DFT results

Task: estimate the DFT-r2SCAN result for Cu3MnAs2 [#51].
Answer: ρ 7.51 g/cm³, energy of cohesion 3.55 eV atom⁻¹ and DOS at E_F 0.272 per eV per atom